## tetragonal Nb2Co2GaSb (I-42d, no. 122)
hybrid DFT (HSE06) results
theoretical band gap: 1.27 eV

## tetragonal zirconium chloride (I-42m, no. 121)
PBEsol0 results
theoretical band gap: 6.50 eV